Computed values

| Compound | Symmetry | Case | Method | Computed smallest valence-to-conduction band gap at the same k-point [eV] |
|---|---|---|---|---|
| Te2 W1 | - | atomically thin sheet, +0.8% in-plane biaxial strain | LAK | 1.018 |
| Al2 As2 Ga1 P1 | I-4m2 | - | GW (G0W0 from PBE) | 2.075 |